Calculated properties

We ran PBEsol on interstitial Pt diffusion in theta-Al2O3 (path: the lowest for long-range travel along one line, charge +2) (remark: a rival form or path lies close; not checked against measurements) and found that its lowest principal value of the saddle's elastic dipole less the ground state's orientation average (positive if it expands the crystal) is -19.3 eV, its middle principal value of the saddle's elastic dipole less the ground state's orientation average (positive if it expands the crystal) is -5.2 eV and its highest principal value of the saddle's elastic dipole less the ground state's orientation average (positive if it expands the crystal) is 12.3 eV.